Calculated properties

rhombohedral VHfCN (space group R3m) by WC -> mean atomic volume 10.4 Å³ per atom
cubic perovskite CsMgF3 by PET-OMat-S+D3(BJ) (machine-learned potential) -> mean atomic volume 15.0 Å³ per atom
monoclinic ordered In0.75Sc0.25N (space group Pm) by CHGNet 0.3.0 (machine-learned potential) -> mean atomic volume 15.8 Å³ per atom
monoclinic Na5AgF6 (space group P2/m), ε_[100] = +2.4%, uniaxial by DFT-PBE -> mean atomic volume 13.6 Å³ per atom